First-principles data

vdW-DF-C09 gives Mg3ZnO4 in C2/m (-1.2% biaxial strain in the (001) plane) an E(ε) − E(0) of 3.336 meV/atom and a mean biaxial stress (tension positive) of -4.655 GPa.

DFT (PBEsol) gives TiTa in Pm-3m a D_calc of 11.25 g/cm3, an average nearest-neighbor distance of 2.800 Å, a lattice parameter a of 3.233 Å and a smallest separation between any titanium atom and another atom of 2.800 Å.

optB88-vdW gives Al6PAs3Sb2 in #156 (under 6 GPa pressure) (remark: doubtful) a conduction-band effective mass of 0.18 m_0.

DFT (PBEsol) gives CsRb3H4 in #221 (+0.75% uniaxial strain parallel to [110]) an E(ε) − E(0) of 0.069 meV/atom and a tension-positive uniaxial stress of 0.142 GPa.

DFT (PBE) predicts that Mg2HfSnO6 in I4/m has an atomic volume of 12.3 Å^3/atom.

PET-MAD-S 1.6 (machine-learned potential) gives Zn2AsBr in #156 (under biaxial strain of -1.5% in the (11-20) plane) an E(ε) − E(0) of 2.029 meV/atom and a mean biaxial stress (tension positive) of -0.839 GPa.

DFT (PBE) predicts that LaGdV2O8 in I-4m2 (on the lattice of GdErV2O8) has a magnetization M of 0.58 Bohr magnetons per atom.

DFT (PBE) predicts that Cs2ZnS2 in #72 (under biaxial strain of +4.5% in the (001) plane) has a calculated band gap of 2.39 eV.